Task: estimate the r2SCAN+rVV10 + harmonic transition-state theory on rescaled rev-vdW-DF2 geometries and vibrations result for outward diffusion of H at the stepped Ir(211) surface (1.4 H atoms/nm², from its most stable site 2.15 to 4.3 Å deep to that up to 2.15 Å deep, no tunneling).
Answer: log₁₀ rate constant (s⁻¹) at 200 °C 7.3, log₁₀ rate constant (s⁻¹) at 300 °C 8.2 and log₁₀ rate constant (s⁻¹) at 400 °C 8.8

Q: What does RPBE + harmonic transition-state theory on rescaled rev-vdW-DF2 geometries and vibrations give for migration of the O atom deeper into Rh at its (100) surface (O overlayer of areal density 10.4 nm⁻² (6 atoms per cell), most weakly held atom penetrating from its optimal site no more than 2.15 Å beneath the surface to its optimal site 2.15 to 4.3 Å beneath it, remainder left adsorbed) (remark: not checked against measurements; the layer reconstructs the surface, and other reconstructions may be lower)?
A: The log₁₀ rate constant (s⁻¹) at 200 °C is -11.4, the log₁₀ rate constant (s⁻¹) at 300 °C is -7.1 and the log₁₀ rate constant (s⁻¹) at 400 °C is -4.1.